When Y4SnSb3 in Pm-3m is calculated with r2SCAN+rVV10, the reflectance at 450 nm is 36 %, the reflectance at 550 nm is 33 %, the reflectance at 633 nm is 34 % and the reflectance at 650 nm is 34 %.